Within GGA-PBEsol, 2H-GaN (thickness 10 µm, doping 6e15 cm⁻³) is found to have a formation energy with respect to the binary compounds of 0.0 meV/atom.
1.4 um AlInAs2 (dopant conc. 3E+16 cm-3) was studied in GGA-PBEsol, where its formation energy with respect to the binary compounds equals 10.8 meV/atom.
2H-AlGa3N4 (thickness 20 µm, doping 3.7e15 cm⁻³) was studied in GGA-PBEsol, where its formation energy with respect to the binary compounds equals 4.1 meV/atom.
1.6-micron-thick AlGaAsP with 1E15/cm³ doping was studied in GGA-PBEsol, where its formation energy with respect to the binary compounds equals 24.0 meV/atom.
Within GGA-PBEsol, 0.8-micron-thick GaAs with 1E15/cm³ doping is found to have a formation energy with respect to the binary compounds of 0.0 meV/atom.
Within GGA-PBEsol, 1.5-micron-thick Ga3InP4 with 1E15/cm³ doping is found to have a formation energy with respect to the binary compounds of 21.0 meV/atom.
Within GGA-PBEsol, 1.05-micron-thick Al2AsP with 1E15/cm³ doping is found to have a formation energy with respect to the binary compounds of 6.9 meV/atom.
1.5-micron-thick Ga4AsP3 with 1E15/cm³ doping was studied in GGA-PBEsol, where its formation energy with respect to the binary compounds equals 6.5 meV/atom.
Within GGA-PBEsol, the AlGaIn2Sb4 system at a strain level of −1.2 percent is found to have a formation energy with respect to the binary compounds of 12.2 meV/atom.
Within GGA-PBEsol, the GaIn3Sb4 system at a strain level of −1.5 percent is found to have a formation energy with respect to the binary compounds of 10.3 meV/atom.
Within GGA-PBEsol, 1.5 µm of AlGa3As4, doped to 1e15 cm⁻³ is found to have a formation energy with respect to the binary compounds of 3.4 meV/atom.
Within GGA-PBEsol, 1 um Al3InP4 (dopant conc. 3E+16 cm-3) is found to have a formation energy with respect to the binary compounds of 8.6 meV/atom.
0.8 um GeSi (dopant conc. 1E+16 cm-3) was studied in GGA-PBEsol, where its formation energy with respect to the binary compounds equals 14.4 meV/atom.
Ga4AsSb3 at +0.3% strain was studied in GGA-PBEsol, where its formation energy with respect to the binary compounds equals 22.1 meV/atom.
the Ga2AsSb system at a strain level of −1.2 percent was studied in GGA-PBEsol, where its formation energy with respect to the binary compounds equals 31.5 meV/atom.
a 7 um, 1E16/cm3 doped 3C-AlN drift region was studied in GGA-PBEsol, where its formation energy with respect to the binary compounds equals 22.7 meV/atom.
Within GGA-PBEsol, 1-micron-thick AlGaAs2 with 1E15/cm³ doping is found to have a formation energy with respect to the binary compounds of 4.4 meV/atom.
Within GGA-PBEsol, 2H-BP (thickness 10 µm, doping 7e15 cm⁻³) is found to have a formation energy with respect to the binary compounds of 7.2 meV/atom.
1.7-micron-thick In4AsP3 with 1E15/cm³ doping was studied in GGA-PBEsol, where its formation energy with respect to the binary compounds equals 4.5 meV/atom.
Within GGA-PBEsol, the Ga3InAs4 system at a strain level of +0.45 percent is found to have a formation energy with respect to the binary compounds of 17.3 meV/atom.
Within GGA-PBEsol, 1.5-micron-thick Al3InAsP3 with 1E15/cm³ doping is found to have a formation energy with respect to the binary compounds of 38.2 meV/atom.
Within GGA-PBEsol, the GaInSb2 system at a strain level of +1.5 percent is found to have a formation energy with respect to the binary compounds of 15.6 meV/atom.
Within GGA-PBEsol, 1.06 um InP (dopant conc. 3E+16 cm-3) is found to have a formation energy with respect to the binary compounds of 0.0 meV/atom.
GaSb at +0.3% strain was studied in GGA-PBEsol, where its formation energy with respect to the binary compounds equals 0.0 meV/atom.